Calculations on W_4 on clean rutile TiO2(110) (lowest heaped or upright form) with r²SCAN+rVV10 (remark: depends on the slab's thickness) yield a shortest W-W distance within the cluster of 2.34 Å, a shortest distance to a surface O atom of 2.01 Å, a net Bader charge on the cluster of 2.29 e, a net Hirshfeld spin moment on the cluster of 0.0 μB and an adhesion energy against the free cluster frozen in this shape (positive if bound) of 9.44 eV.

Calculations on a C atom (in CH3; bonded to 3 H, and to Au of the surface) of the adsorbed product of the step AlMe3 → AlMe2* + Me* on uncovered (111) face of gold (coverage 0.86 per nm²) with r²SCAN ΔSCF on r²SCAN+rVV10 geometries (remark: not checked against measurements; the real surface's full reconstruction is left out; the product may have lower forms) yield a core-level C 1s binding-energy shift (relative to C bonded to 3 H and Al in gaseous AlMe3, after adding the adsorbate-free surface's work function) of -1.47 eV, an initial-state part of the C 1s shift (relative to C bonded to 3 H and Al in gaseous AlMe3, after adding the adsorbate-free surface's work function) of 1.91 eV and a final-state (screening) part of the C 1s shift (relative to C bonded to 3 H and Al in gaseous AlMe3, after adding the adsorbate-free surface's work function) of -3.38 eV.

With r²SCAN+rVV10 on r²SCAN geometries, we obtain for Ti_i in amorphous HfSiO4 (charge +2, Fermi level at mid-gap, mean over cells' lowest sites) (remark: not checked against measurements; a learned potential made the glass) a solution energy (against bulk Ti) of -1.84 eV and a solution energy (against a free Ti atom) of -6.71 eV.

Calculations on an O vacancy near the interface of amorphous La2O3 on amorphous HfO2 (0.5 Å into the amorphous La2O3 from interface 1, total charge +2, reaction: among the atoms of H in the O vacancy + H on a nearby anion, a step that breaks La-O, La-O, La-O, La-O, La-H, Hf-O, Hf-H and O-H and forms La-H, La-O, La-O, La-O, La-H, La-H, O-H, Hf-O and Hf-H) with DFT (r2SCAN) (remark: one path at one site in one model; a more direct path may be much lower; may include a change elsewhere in the stack; not checked against measurements) yield a reverse barrier of 1.01 eV.

With rev-vdW-DF2, we obtain for the band of the bend of OH bonded to Al and Hf (one mode per cell) at the reacting site after the step O-H* + HfCl4 → O-HfCl3* + HCl on a-Al2O3 surface at a coverage of 7.2 OH/nm² (1.1 nm² cell) (remark: such values missed their lab check in r2SCAN+rVV10; one small patch, and a learned potential made the glass; other bonds also changed, which the equation doesn't show; the product may have lower forms) a harmonic wavenumber of 842 cm-1.

With DD-PBE0 on HSE06 geometries, we obtain for the calcium-vacancy pair (CaGa–VGa) in monoclinic gallium sesquioxide (charge -1, spin 1/2, on the Ga site with 4 O at a mean 1.84 Å and the Ga site with 6 O at a mean 2.00 Å, about C1 symmetry, nucleus: Ga with 5 O at 1.87 to 2.05 Å, 3.85 Å from the atom with the most spin) a quadrupole coupling eQVzz/h of ⁶⁹Ga of 30.5 MHz and a net spin on the atom (in its Voronoi cell) of 0.001 electrons.

With HISS, we obtain for a Si dangling bond (backed by two Si and one Ge) with As in place of the Si near the interface of SiO2 on Si0.5Ge0.5(001) strained to Si (0.8 Å into the Si0.5Ge0.5 from interface 2) (remark: one site in one model; shallow levels aren't counted) a stable charge across the gap of Si0.5Ge0.5 of 0.00 e.

With DD-PBE0 on HSE06 geometries, we obtain for the aluminum-yttrium pair (AlZr–YZr) in baddeleyite (zirconium(IV) oxide) (charge -1, spin 1/2, about C1 symmetry, nucleus: Y with 7 O at 2.16 to 2.57 Å, part of the defect, 2.57 Å from the atom with the most spin) (remark: this charge is never the stable one; the isotropic part lacks core polarization) an isotropic ⁸⁹Y hyperfine coupling a of -8.05 MHz and an axial ⁸⁹Y hyperfine coupling b (A∥ = a + 2b) of -1.86 MHz.